| Crystal | System | Theory | Remark | Energy of dissociation at 0 K [eV] |
|---|---|---|---|---|
| gas-phase dissociation TaCl4(Me-amd)⁺ → TaCl3(Me-amd)⁺ + Cl | Me-amd: N,N'-dimethylacetamidinato | ωB97M-V//ωB97X-D3(BJ) | not checked against measurements | 1.59 |
| gas-phase dissociation Si(OMe)3(Me-amd)⁺ → Si(OMe)3⁺ + Me-amd | Me-amd: N,N'-dimethylacetamidinato | ωB97M-V//ωB97X-D3(BJ) | not checked against measurements | 2.90 |
| gas-phase dissociation Pd(OH)(hfac)⁺ → Pd(OH)⁺ + hfac | hfac: hexafluoroacetylacetonato | ωB97M-V//ωB97X-D3(BJ) | not checked against measurements | 2.48 |
| gas-phase dissociation CoCp(CO)(SMe2)⁻ (in loosely held pieces) → CoCp(CO)⁻ + Me2S | - | ωB97M-V//ωB97X-D3(BJ) | not checked against measurements; the double hybrid and the other functionals disagree; spin-contaminated | 0.35 |
| gas-phase dissociation Pt(CO)3(CNMe)⁻ (in loosely held pieces) → Pt(CO)2(CNMe)⁻ + CO | CNMe: methyl isocyanide | ωB97M-V//ωB97X-D3(BJ) | not checked against measurements | 0.71 |
| the gas-phase dissociation Co(SiH3)(CO)⁺ (rearranged) → Co(SiH3)⁺ + CO | - | ωB97M-V//ωB97X-D3(BJ) | not checked against measurements; spin-contaminated | 1.32 |
| the gas-phase dissociation Mg(SiMe3)Cl⁺ → MgCl⁺ + SiMe3 | - | ωB97M-V//ωB97X-D3(BJ) | not checked against measurements | 2.16 |
| the gas-phase dissociation La(vinyl)3⁻ → La(vinyl)2⁻ + C2H3 | - | ωB97M-V//ωB97X-D3(BJ) | not checked against measurements | 3.15 |